Calculated properties

Q: What does rev-vdW-DF2 give for SiBrI(ads) → SiI(ads) + Br(ads) on Si-terminated C54-phase TiSi2(111) (remark: the saddle has no imaginary mode on a rigid slab)?
A: The TS Br···Si distance (bond cleavage) is 2.55 Å, the Q_ads^TS (Bader, net) is -0.51 e and the zero-point energy correction to the forward activation energy is -0.01 eV.